DFT results

rhombohedral InAlLa2O6 in No. 148 | GW (G₀W₀@PBE) | optical absorption threshold at 10 per micron 6.318 eV | reflectance R at λ = 589 nm 11.53 % | real refractive index (589 nm) 2.029 | extinction coefficient k at 589 nm 0.000 | real refractive index (193 nm) 3.001 | extinction coefficient k at 193 nm 0.305
post-perovskite MgGeO3 in No. 63, (100) biaxial strain, ε∥ = +2%, ε⊥ = 0 | HSE06 hybrid DFT | optical absorption threshold at 10 per micron 5.753 eV | reflectance R at λ = 589 nm 9.044 % | real refractive index (589 nm) 1.860 | extinction coefficient k at 589 nm 0.000 | real refractive index (193 nm) 2.071 | extinction coefficient k at 193 nm 0.224; vs experiment: unstrained MgGeO3 (phase not stated): refractive index = 1.759 (at 589 nm, greatest principal value)
hexagonal SrO in No. 194 | DD-r2SCANH | optical absorption threshold at 10 per micron 5.879 eV | reflectance R at λ = 589 nm 8.467 % | real refractive index (589 nm) 1.821 | extinction coefficient k at 589 nm 0.000 | real refractive index (193 nm) 2.170 | extinction coefficient k at 193 nm 0.238; vs experiment: SrO (rock-salt, Fm-3m): refractive index = 1.88 (at 535 nm)
MgB2GeO6 in R-3, at 8 GPa | GGA-PBEsol | optical absorption threshold at 10 per micron 5.895 eV | reflectance R at λ = 589 nm 9.339 % | real refractive index (589 nm) 1.880 | extinction coefficient k at 589 nm 0.000 | real refractive index (193 nm) 2.270 | extinction coefficient k at 193 nm 0.267
orthorhombic Ga2Ca2O5 in No. 46 | HSEsol | optical absorption threshold at 10 per micron 5.459 eV | reflectance R at λ = 589 nm 8.970 % | real refractive index (589 nm) 1.855 | extinction coefficient k at 589 nm 0.000 | real refractive index (193 nm) 2.157 | extinction coefficient k at 193 nm 0.265
chalcopyrite CuAlS2 in I-42d, -1% biaxial strain in the (110) plane | HSE06 hybrid DFT | optical absorption threshold at 10 per micron 4.207 eV | reflectance R at λ = 589 nm 17.84 % | real refractive index (589 nm) 2.463 | extinction coefficient k at 589 nm 0.000 | real refractive index (193 nm) 2.322 | extinction coefficient k at 193 nm 1.116; vs experiment: unstrained CuAlS2 (chalcopyrite, I-42d): refractive index = 2.4
orthorhombic CdCa3O4 in No. 47 | DFT-LDA | optical absorption threshold at 10 per micron 3.607 eV | reflectance R at λ = 589 nm 14.71 % | real refractive index (589 nm) 2.245 | extinction coefficient k at 589 nm 0.000 | real refractive index (193 nm) 2.150 | extinction coefficient k at 193 nm 0.948
tetragonal Sr2SH2 in No. 139 | HSE06 hybrid DFT | optical absorption threshold at 10 per micron 4.492 eV | reflectance R at λ = 589 nm 12.61 % | real refractive index (589 nm) 2.101 | extinction coefficient k at 589 nm 0.000 | real refractive index (193 nm) 2.811 | extinction coefficient k at 193 nm 1.284
monoclinic BaTeF6 in No. 5 | HSE12s | optical absorption threshold at 10 per micron 6.171 eV | reflectance R at λ = 589 nm 5.716 % | real refractive index (589 nm) 1.628 | extinction coefficient k at 589 nm 0.000 | real refractive index (193 nm) 2.141 | extinction coefficient k at 193 nm 0.547
double perovskite MoMgBa2O6 | sX-LDA | optical absorption threshold at 10 per micron 3.929 eV | reflectance R at λ = 589 nm 15.53 % | real refractive index (589 nm) 2.301 | extinction coefficient k at 589 nm 0.000 | real refractive index (193 nm) 1.303 | extinction coefficient k at 193 nm 0.210
VNbO5 in P4/nmm | TPSS | optical absorption threshold at 10 per micron 2.904 eV | reflectance R at λ = 589 nm 20.45 % | real refractive index (589 nm) 2.651 | extinction coefficient k at 589 nm 0.015 | real refractive index (193 nm) 2.145 | extinction coefficient k at 193 nm 1.086
orthorhombic BiAlSe in No. 62 | B3PW91 | optical absorption threshold at 10 per micron 2.463 eV | reflectance R at λ = 589 nm 31.22 % | real refractive index (193 nm) 1.660 | extinction coefficient k at 193 nm 2.322
hexagonal NiCeGe in No. 194 | r2SCAN meta-GGA | optical absorption threshold at 10 per micron 0.435 eV | reflectance R at λ = 589 nm 54.34 % | real refractive index (589 nm) 2.884 | extinction coefficient k at 589 nm 3.191 | real refractive index (193 nm) 2.012 | extinction coefficient k at 193 nm 2.047
reidite (ZrSiO4) in I41/a, at 8 GPa | DD-r2SCANH | optical absorption threshold at 10 per micron 7.197 eV | reflectance R at λ = 589 nm 9.809 % | real refractive index (589 nm) 1.912 | extinction coefficient k at 589 nm 0.000 | real refractive index (193 nm) 2.192 | extinction coefficient k at 193 nm 0.000; vs experiment: ZrSiO4 (phase not stated) at ambient pressure: refractive index = 1.96 (mean index)
SiSn in F-43m | HSE06 hybrid DFT | optical absorption threshold at 10 per micron 2.078 eV | reflectance R at λ = 589 nm 44.54 % | real refractive index (589 nm) 4.953 | extinction coefficient k at 589 nm 0.534 | real refractive index (193 nm) 0.823 | extinction coefficient k at 193 nm 2.585
tetragonal Ta2Bi2PbO9 | MN15-L | optical absorption threshold at 10 per micron 4.248 eV | reflectance R at λ = 589 nm 18.13 % | real refractive index (589 nm) 2.483 | extinction coefficient k at 589 nm 0.000 | real refractive index (193 nm) 2.509 | extinction coefficient k at 193 nm 1.829